Computed values

indium tin bromide (InSnBr3) in #148, (0001)-oriented surface, thickness t = 14.2 Å by HSE06 => calculated band gap 3.0 eV
gold silver antimonide (AuAgSb) in #216, (110)-oriented surface, thickness t = 18.2 Å by HSEsol => calculated band gap 0.0 eV